Calculated properties

| Formula | Space group | Case | Theory | Remark | Substitution energy [eV] |
|---|---|---|---|---|---|
| NbMo2ReS8 | Pmm2 | Se_{S} defect (next to 1 Mo and 2 Re), site fraction 1/16 | HSE06+D3(BJ) | doubtful: the cells may differ in a second way, such as a distortion that only some of them made, so their differences needn't come from the stated change | 0.29 |
| Ni6PtGe4 | P3m1 | In substituting for Ge (site 1 of 4), 1 in 12 | r2SCAN+rVV10 | - | -0.03 |
| Ba$_{2}$Zn$_{2}$O$_{2}$SeTe | No. 156 | arsenic at the selenium position ($\mathrm{As_{Se}}$), 1 in 4 | PET-OMat-S (machine-learned potential) | - | 1.43 |
| LaPd$_{4}$ZnAl$_{2}$ | No. 166 | indium at the zinc position ($\mathrm{In_{Zn}}$), 1 in 4 | MACE-MPA-0 (machine-learned potential) | - | 0.64 |
| ordered Sn$_{0.5}$Ge$_{0.5}$S$_{0.25}$Se$_{1.75}$ | No. 6 | gallium at the germanium position ($\mathrm{Ga_{Ge}}$) (next to 2 S and 4 Se), 1 in 4 | vdW-DF2 | - | -0.47 |
| GeSb$_{2}$Te$_{4}$ | No. 160 | lithium at the germanium position ($\mathrm{Li_{Ge}}$), 1 in 4 | DFT (r2SCAN) | doubtful: it includes the strain energy of another functional's geometry | -1.26 |
| PbB$_{4}$O$_{7}$ | No. 31 | gallium at the lead position ($\mathrm{Ga_{Pb}}$), 1 in 4 | DFT-PBEsol | - | 1.58 |
| YHg$_{3}$ | No. 194 | gold at the mercury position ($\mathrm{Au_{Hg}}$), 1 in 18 | PET-MAD-S 1.6 (machine-learned potential) | - | -0.40 |
| Sc5GaN6 | C2/m | Zr substituting for Sc (site 2 of 3), 1 in 15 | PET-OMat-S (machine-learned potential) | - | 0.03 |
| TaNb2MoS8 | P1 | Sb substituting for Nb (site 2 of 2), 1 in 4 | r2SCAN+rVV10 | - | 5.14 |
| Ag$_{2}$Cr$_{2}$O$_{7}$ | No. 2 | magnesium at the silver position ($\mathrm{Mg_{Ag}}$) (5-fold site), 1 in 8 | DFT (r2SCAN) | doubtful | -4.45 |
| TiRuP | No. 157 | tellurium at the phosphorus position ($\mathrm{Te_{P}}$) (next to 6 Ru and 3 Ti), 1 in 9 | MACE-MPA-0 (machine-learned potential) | - | 2.49 |